Simulation summary

* low-density non-crystalline InGaZnO4 (mass density 4.75 g/cm³), O atom (bonded to 3 In at 2.00 to 2.09 Å), quenched structure 5, no defects: LAK on r2SCAN geometries (remark: such values missed their lab check; a learned potential made the glass) quadrupole coupling C_Q of ¹⁷O 4.59 MHz